Task: estimate the DFT-r2SCAN result for CsMnO4 (space group Pnma).
Answer: vibrational free energy at 50 K 67 meV atom⁻¹, vibrational free energy at 100 K 62 meV atom⁻¹, vibrational free energy at 200 K 43 meV atom⁻¹, vibrational free energy at 298 K 16 meV atom⁻¹, vibrational free energy at 600 K -102 meV atom⁻¹ and vibrational free energy at 1000 K -313 meV atom⁻¹

Task: estimate the HSE06 + spin-orbit coupling result for holes in Pd2GeO6 (space group C2/m).
Answer: peak relaxation-time-normalized power factor at 300 K 18 ×10¹⁰ W/(m K² s), peak relaxation-time-normalized power factor at 600 K 32 ×10¹⁰ W/(m K² s) and peak relaxation-time-normalized power factor at 900 K 37 ×10¹⁰ W/(m K² s)

Q: What does DFT-r2SCAN give for Ru2TiSi (space group Fm-3m, #225) (300 K)?
A: The cutoff frequency for 50% of the phonon heat transport is 156 1/cm and the cutoff frequency for 90% of the phonon heat transport is 266 1/cm.

Q: What does r2SCAN+U give for FeGeO3 clinopyroxene?
A: The E_f is -1.8 eV atom⁻¹.